r2SCAN+rVV10 gives SrCaMoTe4 [P2/m] a formation energy of -1.22 eV per atom.